Task: estimate the RPBE//rev-vdW-DF2 result for CH3* on Rh(111) bearing 2.5 pre-adsorbed N,N′-dimethylacetamidinate (Me-amd) ligands per nm² (1.57 nm² cell, Me-amd: N,N'-dimethylacetamidinate) (remark: the same calculation in rev-vdW-DF2 missed its lab check on clean surfaces; the clean surface's cell may differ in width).
Answer: ΔΔE_ads vs. clean surface (positive = weaker binding) 0.28 eV

Q: What does ωB97M-V/SMD//B3LYP-D4 give for the second transition state in the aqueous cleavage of the Si-Si bond of Si(OH)F-Si on an edge of a ten-atom cage cut from silicon and capped with H, as on a (100) face (a cluster model of silicon) by water (helped by H3PO4) (3 further explicit waters, etchant at 1 mol/L, associative path; at this point: Si-Si breaks)?
A: The Si(central)–Si(leaving) Wiberg index is 0.09, the IAO charge on the central Si atom is 1.54 e and the IAO charge on the leaving Si is -0.43 e.

Task: estimate the G0W0@ωB97X-D3(BJ)//ωB97X-D3(BJ) result for gaseous Si(SiCl3) (name: (trichlorosilyl)silicon) (remark: not checked against measurements).
Answer: EB of occupied level 7 (numbered from the HOMO, degenerate levels grouped) 12.7 eV, EB of occupied level 8 (numbered from the HOMO, degenerate levels grouped) 13.0 eV, EB of occupied level 9 (numbered from the HOMO, degenerate levels grouped) 13.2 eV, EB of occupied level 10 (numbered from the HOMO, degenerate levels grouped) 14.6 eV, EB of occupied level 11 (numbered from the HOMO, degenerate levels grouped) 15.8 eV and EB of occupied level 12 (numbered from the HOMO, degenerate levels grouped) 16.1 eV

Q: What does r2SCAN+rVV10//rev-vdW-DF2 give for CH2CCH* → CH2CC* + H* on Al/Cu-terminated θ-CuAl2(101) (remark: the same calculation in rev-vdW-DF2 missed its lab check)?
A: The activation barrier relative to the adsorbed reactant is 1.66 eV.